DFT results

* Ti3B4 [Immm]: r²SCAN (remark: not checked against measurements) (ħω_p,a)² 27.3 eV², b-axis Drude plasma energy squared 12.2 eV², squared Drude plasma frequency (ħω_p)² along c 10.2 eV²
* L21 AgAuZn2: RPBE (remark: not checked against measurements) square of the Drude plasma energy, (ħω_p)² 78.1 eV²
* CaCu5-type SrCu5 [P6/mmm]: r²SCAN + spin-orbit coupling (remark: not checked against measurements) (ħω_p,a)² 23.7 eV², squared Drude plasma frequency (ħω_p)² along c 56.2 eV²
* L10 PdCd: RPBE (remark: not checked against measurements) (ħω_p,a)² 35.2 eV², squared Drude plasma frequency (ħω_p)² along c 65.1 eV²
* Heusler MgNi2Sn: GGA-PBEsol (remark: not checked against measurements) square of the Drude plasma energy, (ħω_p)² 42.1 eV²
* ScNi2Si2 [I4/mmm]: GGA-PBEsol (remark: not checked against measurements) (ħω_p,a)² 19.3 eV², squared Drude plasma frequency (ħω_p)² along c 38.0 eV²
* Os2Al3 [No. 139]: r²SCAN (remark: not checked against measurements) (ħω_p,a)² 25.8 eV², squared Drude plasma frequency (ħω_p)² along c 6.50 eV²
* orthorhombic rhodium silicide: RPBE (remark: not checked against measurements) (ħω_p,a)² 1.29 eV², b-axis Drude plasma energy squared 10.8 eV², squared Drude plasma frequency (ħω_p)² along c 4.99 eV²
* CaPt5 [P6/mmm]: r²SCAN (remark: not checked against measurements) (ħω_p,a)² 22.3 eV², squared Drude plasma frequency (ħω_p)² along c 33.6 eV²
* ScRuSi [Pnma]: GGA-PBEsol (remark: not checked against measurements) (ħω_p,a)² 5.95 eV², b-axis Drude plasma energy squared 15.6 eV², squared Drude plasma frequency (ħω_p)² along c 10.4 eV²
* YIr2Si2 [No. 139]: GGA-PBEsol (remark: not checked against measurements) (ħω_p,a)² 14.8 eV², squared Drude plasma frequency (ħω_p)² along c 29.9 eV²
* V3B4 [No. 71]: r²SCAN (remark: not checked against measurements) (ħω_p,a)² 27.9 eV², b-axis Drude plasma energy squared 22.7 eV², squared Drude plasma frequency (ħω_p)² along c 23.7 eV²